DFT results

ωB97M-V//ωB97X-D3(BJ) predicts that the gas-phase electron-impact dissociative ionization CoI(CO)2 + e⁻ → I⁺ + Co(CO)2 + 2e⁻ (remark: not checked against measurements; the double hybrid and the other functionals disagree; includes a large, rough spin-orbit shift) has an E_th (thermochemical, 0 K) of 13.07 eV.

ωB97M-V//ωB97X-D3(BJ) gives the loss of H⁻ from C2H5Cl on gas-phase electron attachment to leave neutral CH3CHCl (parent molecule: chloroethane) (remark: not checked against measurements) an E_th (thermochemical, 0 K) of 3.34 eV.